[r2SCAN + Boltzmann transport with a constant relaxation time] rock-salt YAs, structure optimized with r2SCAN (remark: this method missed its lab check on Hall coefficients for a constant mean free path; the mean Hall coefficient's sign depends on the scattering that is assumed): ordinary R_H at 295 K (low-field limit, negative if electron-like) = -11.9 ×10⁻¹⁰ m³/C
[RPBE//rev-vdW-DF2] CH3NCH2/Ti5Si3(0001) with mixed Si/Ti termination (remark: the same calculation in rev-vdW-DF2 missed its lab check on binding energies; its magnetic state may differ from rev-vdW-DF2's; the program warned about an electronic state): harmonic ΔG_ads at 200 °C, 10 Pa = -0.24 eV, harmonic ΔG_ads at 300 °C, 10 Pa = 0.04 eV, harmonic ΔG_ads at 400 °C, 10 Pa = 0.32 eV
[r2SCAN+rVV10] antiparallel bilayer of HfSe2 with its upper layer shifted 5/12 of the cell's long diagonal from AbC CbA stacking, at +4% biaxial strain, sites lettered from the bottom, anions in capitals, AbC AcB is at 1/3 (remark: not checked against measurements): total energy relative to the AbC AcB stacking = 7.99 meV per unit cell, perpendicular distance between facing atomic planes of neighbouring layers = 3.257 Å, potential step (top vacuum minus bottom vacuum) = 22.1 mV
[ωB97M-V//ωB97X-D3(BJ)] the gas-phase ion-pair formation e⁻ + BMeBr → BMe⁺ + Br⁻ + e⁻ (remark: not checked against measurements): thermochemical reaction threshold ΔE(0 K) = 8.68 eV
[r2SCAN+rVV10] Si(100)-(2×1), with one F on each dimer atom, etch step F2(g) → F (on a further Si and a further Si) + F (on a further Si), with the surface's Si-Si parted (the first reaction of F2 near the Si-Ge back bond of (*Ge)SiF3; once the site has reacted with 2 F2; Ge in place of two of the site's Si neighbours), 1.18 nm² cell: zero-point vibrational energy correction to the adsorption energy before reaction = 0.02 eV, ZPE correction to the reaction energy (separated reactants → product) = 0.06 eV
[r²SCAN] amorphous In-Ga-Zn oxide (In:Ga:Zn = 2:3:1), O atom (bonded to 1 In, 1 Ga and 1 Zn; 3.45 Å from the defect) at interstitial H (charge -1; as H on metal; nearest metals Zn at 1.6 Å, Ga at 2.6 Å, Ga at 2.7 Å, Ga at 3.1 Å and Ga at 3.1 Å) (remark: not checked against measurements; a learned potential made the glass; usually not the lowest form at this charge; without the cell's charged background, about 0.2 eV higher per unit of positive charge; with the core hole its sign may differ): initial-state oxygen 1s core-electron binding energy minus its mean value in the film without defects = -0.46 eV, ΔE_B(O 1s, initial state) with respect to the same site in the defect-free cell = 0.01 eV
[r²SCAN] La2RhIn8 [P4/mmm], structure optimized with r2SCAN: ⟨v_F⟩ = 7.55 ×10⁵ m/s
[a collision-limit estimate on ωB97M-V//PBE0-D3(BJ)] the gas-phase reaction MoCl5(NH3) → MoCl5 + NH3 (remark: not checked against measurements): common logarithm of an upper bound on the high-pressure-limit rate constant in s⁻¹ at 200 °C = 6.5, common logarithm of an upper bound on the high-pressure-limit rate constant in s⁻¹ at 300 °C = 8.5, common logarithm of an upper bound on the high-pressure-limit rate constant in s⁻¹ at 400 °C = 9.9
[r2SCAN+rVV10//rev-vdW-DF2] surface reaction SiF3I* → SiF3* + I* on the Ni-terminated δ-Ni2Si(100) surface (axes b < a < c) (remark: not checked against measurements): reaction energy at infinite separation of the adsorbed species = -1.62 eV
[RPBE + transition-state theory with r2SCAN vibrations] Ni5Al3 [Cmmm], Ni–Al vacancy pair, axes labelled so that a is shorter than b (remark: the same calculation in r2SCAN missed its lab check on diffusion in compounds; a lower path may exist): base-10 logarithm of the b-axis defect diffusivity in cm²/s at 300 °C = -12.8
[HSE06 on r2SCAN geometries] underdense amorphous InGaZnO4 of density 4.75 g/cm³, Ga atom (bonded to 4 O; 3.70 Å from the defect) at an O vacancy holding two H (charge +2; as one H on metal and a hydroxyl; the missing O was bonded to 1 In, 1 Ga and 1 Zn; nearest metals Ga at 1.8 Å, In at 2.1 Å, Zn at 2.6 Å, Ga at 3.1 Å and Zn at 3.8 Å) (remark: such values missed their lab check; a learned potential made the glass): C_Q(⁷¹Ga) = 22.3 MHz
[optB88-vdW//PBE0-D3(BJ)] gas-phase reaction CH3NCO → CH3 + NCO (remark: not checked against measurements): reaction enthalpy at 298 K = 373.5 kJ mol⁻¹
[ωB97X-D3(BJ)] reactant complex of the gas-phase reaction Hf(CH3O)(MeCp)2(CH3) + cyclo[OSiH2OSiH2] → Hf(OSiH2OSiH2OCH3)(MeCp)2(CH3), singlet; second reactant: a molecular model of a siloxane ring of two Si; surface modeled: silica: Si–O separation for the bond created by the reaction = 1.78 Å, MBO of the Si–O bond that forms in the reaction = 0.67
[HSE06 ΔSCF on r2SCAN+rVV10 geometries] hydroxylated α-Al2O3(0001) surface with 15.3 bridging OH groups per nm², Al atom (in C2H6Al; bonded to 2 C, and to 2 O of the surface) of the adsorbed product of the step O-H* + AlMe3 → O-AlMe2* + CH4, surface concentration Γ = 0.73 nm⁻² (remark: its lab check passed, but had no case like this; the product may have lower forms): Al 2p3/2 CLS relative to the substrate component = -0.63 eV
[harmonic transition-state theory on r2SCAN+rVV10//rev-vdW-DF2] the reaction cyclo[CH(SiI)CHCHCHCH]* → cyclo[CH(Si)CHCHCHCH]* + I* on Si-terminated TaSi2(10-12) (remark: the same calculation in rev-vdW-DF2 missed its lab check on barriers; the barrier may be too low, as DFT didn't follow the whole path): log10(k_1/s⁻¹), forward step, T = 200 °C = 11.6, log10(k_1/s⁻¹), forward step, T = 300 °C = 11.7, log10(k_1/s⁻¹), forward step, T = 400 °C = 11.8
[ωB97X-D3(BJ)] the product complex of the gas-phase silylation Mo((CH3)3CN)2(N(CH3)2)2 + SiH4 → Mo((CH3)3CN)2(N(CH3)2)(SiH3) + HN(CH3)2, singlet: Mo-N internuclear distance for the bond broken in going from reactants to products = 2.39 Å, Mayer bond order of the reaction's scissile Mo–N bond = 0.34, H-Si internuclear distance for the bond broken in going from reactants to products = 2.78 Å, Mayer bond order of the reaction's scissile H–Si bond = 0.00, Mo–Si separation for the bond created by the reaction = 2.54 Å, MBO of the Mo–Si bond that forms in the reaction = 0.90
[transition-state theory on HSE06-D3(BJ)//r2SCAN+rVV10] amorphous SiO2 surface with an OH density of 4.1 nm⁻², trimethylaluminium adsorbed on a full inhibitor layer of (dimethylamino)trimethylsilane (bound by SiMe3(NMe2) + H* → SiC3H9* + C2H7N; 2.8 per nm²), less one molecule per cell,, 1.45 nm² slab cell, gas phase at 10 Pa (remark: not checked against measurements; one patch of a glass that a learned potential made; the slab has a lower form; with estimated vibrations): log10(θ) at adsorption-desorption equilibrium for the intact molecule, 250 °C, reactions ignored = -6.1
[r2SCAN+rVV10] one Au atom on free-standing monolayer h-BN with a single B vacancy whose 3 rim atoms are replaced by O (remark: this method missed its lab check): E_ads at the most favorable site, referenced to the isolated atom, positive for binding = 0.55 eV, E_TS − E_free atom for penetration through the sheet = 2.67 eV, energy change on moving one Au atom from the bulk to its most stable site = 3.27 eV, E_f of the penetration transition state (μ_Au = bulk Au) = 6.49 eV, ΔE_min (ref. adatom on pristine sheet) = -0.01 eV, relative energy of the pass-through transition state (zero: adatom on pristine sheet) = 3.22 eV
[r2SCAN with HSE06 band edges] fluorite CaF2, lanthanum replacing calcium, atoms exchanged with reservoirs of the pure elements (remark: not checked against measurements): formation energy for E_F in the middle of the band gap = -1.42 eV, energetically most favorable charge state, Fermi level halfway between VBM and CBM = 1 e
[rev-vdW-DF2//r2SCAN+rVV10] Ge(110) with H termination away from the reaction site, reaction Si3H8(g) → SiH(SiH3)2* + H* (dissociative adsorption) at two bonded surface atoms (bare Ge and bare Ge), 1.36 nm² slab cell (remark: not checked against measurements): adsorption energy before reaction, E(adsorbed) − E(separated) = -0.48 eV, reaction energy relative to the separated reactants = -1.42 eV
[RPBE//r2SCAN+rVV10] fluorinated wz-ZnO(10-10), 11.9 F nm⁻², reaction ZnI2* → Zn vacancy + ZnI2(g) at a top Zn atom (originally bonded to 4 F and 1 O), lateral cell area of 1.34 nm² (remark: not checked against measurements; a state may be metastable; the surface is metastable, as it has a lower form): E_des of the etch product = 0.27 eV
[CCSD(T)//PBE0-D3(BJ)] gas-phase reaction GeH2(NMe3) → GeH2 + NMe3 (remark: not checked against measurements): bond-breaking enthalpy at 298 K = 121.2 kJ mol⁻¹
[ωB97M-V/C-PCM//B3LYP-D4 with no outer waters] reaction of [Zr(OH)2(H2O)6]²⁺ with C2H8O7P2 in water to give [Zr(C2H6O7P2)(H2O)6]²⁺ and 2 H2O, ligand, in any protonation state: 1-hydroxyethane-1,1-diphosphonate (remark: not checked against measurements, and ωB97M-V/SMD's mean absolute error on binding constants is 8.1 log units): decimal logarithm of the equilibrium constant K at 25 °C = 13.2
[DD-RSH-CAM] β-Ga2O3 [C2/m], C on O's site, on the 4i site with 3 Ga neighbours at a mean 1.87 Å (remark: the host's gap may be too wide): ε(+4/+2) − E_v = 3.13 eV, E_c − ε(+4/+2) = 2.62 eV, ε(+2/0) − E_v = 3.19 eV, E_c − ε(+2/0) = 2.56 eV, acceptor ionization energy (0/−1) = 4.77 eV, E_c − ε(0/−1) = 0.98 eV
[CCSD(T)//ωB97X-D3(BJ)] the gas-phase dissociative electron attachment e⁻ + TiHF → TiH + F⁻ (remark: not checked against measurements): thermochemical reaction threshold ΔE(0 K) = 3.14 eV
[optB88-vdW//rev-vdW-DF2] Al(N(CH3)3) adsorbed on Pt(111) (remark: the same calculation in rev-vdW-DF2 missed its lab check): ΔE_form (ref. Al(s), CH4(g), NH3(g), H2(g)) = -1.18 eV
[optB88-vdW//rev-vdW-DF2] breakdown of WO(C2H5)Cl3 already adsorbed on tungsten (110) into WOCl3* and C2H5* (remark: the same calculation in rev-vdW-DF2 missed its lab check; a lower path, on which other bonds change too, may exist; only an estimate, as no saddle converged): activation energy from the adsorbed reactant = 0.98 eV
[r2SCAN+rVV10] Ru(0001), with a quarter layer of O in hcp hollows (2×2), reaction Hf(NMe2)4 → Hf(NMe2)3* + NMe2* (Hf(NMe2)4 = tetrakis(dimethylamido)hafnium), 1.01 nm² cell (remark: this method missed its lab check on barriers; crowded by its periodic images; the saddle may be that of another motion): barrier height measured from the adsorbed state = 0.40 eV, E_TS relative to the separated reactants = -2.82 eV
[scalar-relativistic PBE0] pair of neutral Pd and Cd atoms in vacuum, lowest electronic state found, relative to the separated-atom limit (remark: not checked against measurements): interaction potential at an internuclear distance of 0.8 Å = 602.3 eV, interaction potential at an internuclear distance of 0.9 Å = 374.0 eV, interaction potential at an internuclear distance of 1 Å = 241.4 eV, interaction potential at an internuclear distance of 1.1 Å = 157.8 eV, interaction potential at an internuclear distance of 1.2 Å = 103.5 eV, interaction potential at an internuclear distance of 1.3 Å = 68.01 eV
[RPBE//rev-vdW-DF2] CF2O/Ir(211) (remark: the same calculation in rev-vdW-DF2 missed its lab check): surface binding energy of the adsorbate, E_b (negative if bound) = -0.43 eV, E_f (vs. H2O(g), CH4(g), HF(g), H2(g)) = 2.57 eV
[HSE06] ordered Hf0.5Zr0.5O2 [Pc], zirconium vacancy defect, polar orthorhombic phase, Hf and Zr in alternate (001) planes, charge -3, spin 1/2, about C1 symmetry, nucleus: Zr with 7 O at 2.01 to 2.28 Å, 2.13 Å from the atom with the most spin (remark: this charge is never the stable one): quadrupole interaction constant eQV_zz/h for zirconium-91 = 28.8 MHz, electric field gradient asymmetry parameter = 0.52, net spin within the atom's Voronoi cell = -0.013 electrons, N_s↑ − N_s↓ in the atom's PAW sphere = -0.003 electrons, d-orbital spin population in the atom's PAW sphere = -0.010 electrons
[r²SCAN] monoclinic ZrO2, magnesium–hydrogen complex (Mg_Zr–H_i), most stable geometry for each charge state (remark: the pair may not be bound; not checked against measurements): relaxation volume for q = -3, E_F at the VBM = 8.5 Å3, relaxation volume for q = -3, E_F at the CBM = 8.2 Å3, dE_f/dε_∥ ((001) biaxial strain, tension positive, charge state -3, E_F = E_VBM) = -139 meV/%, strain sensitivity of the charged-state formation energy at the VBM, q = -3, uniaxial tensile stress along [100], signed per unit tensile strain = -180 meV/%